DFT results

rubidium lead triiodide (space group I4/mcm, tetragonal) / DFT (PBEsol) / volume 46 Å³ per atom
gamma-InSe (space group R3m), -1.2% biaxial strain in the (0001) plane / r2SCANh / calculated band gap 1.5 eV [lab value: unstrained InSe (rhombohedral, R3m): band gap = 1.32 eV (indirect)]
CdScSe$_{2}$ (space group R$\bar{3}$m, rhombohedral) / SCAN / volume 23 Å³ per atom
Ga$_{3}$HfRh$_{6}$Zr$_{2}$ (space group Immm, orthorhombic), at 7.5 GPa / hybrid DFT (HSE06) / calculated band gap 0.0 eV
As$_{3}$B$_{2}$Ga$_{4}$Sb$_{3}$ (space group P3m1, trigonal) / DFT (PBEsol) / lowest optical phonon at the zone centre (negative if imaginary) 31.54 cm⁻¹
ordered Cd$_{0.75}$Hg$_{0.25}$S$_{0.5}$Te$_{0.5}$ (space group R3m, rhombohedral) / PBEsol+D3(BJ) / energy of formation -0.4 eV per atom
ordered AlAs$_{0.5}$Sb$_{0.5}$ (space group P$\bar{4}$m2, tetragonal) / DFT (r2SCAN) / hole mass (harmonic mean over directions) 0.224 m_e
Ag$_{3}$Au$_{2}$Ca (space group Imm2, orthorhombic) / DFT (PBEsol) / bulk modulus 101 GPa
Ca$_{2}$Cl$_{5}$Rb (space group Immm, orthorhombic) / DFT (PBEsol) / lowest optical phonon at the zone centre (negative if imaginary) 40.52 cm⁻¹ / mean electronic relative permittivity 2.984 / long-wavelength refractive index (mean over directions) 1.728
K2Pb2S3 (space group C2/m) / LC-ωPBE (remark: without LO-TO splitting) / top optical phonon 291 cm⁻¹
MoPt2-type Pt$_{2}$V (space group Immm, orthorhombic), +2% biaxial strain in the (001) plane / WC (remark: without LO-TO splitting) / top optical phonon 204 cm⁻¹
AgSn4 (space group I4/mmm) / DFT (PBEsol) / lowest optical phonon at the zone centre (negative if imaginary) 23.47 cm⁻¹